crystal	theory	remark	thermochemical threshold energy at 0 K [eV]
gas-phase ion-pair formation e⁻ + ScEt2(OH) → ScEt2⁺ (rearranged) + OH⁻ + e⁻	B2GP-PLYP-D3(BJ)//ωB97X-D3(BJ)	not checked against measurements	9.27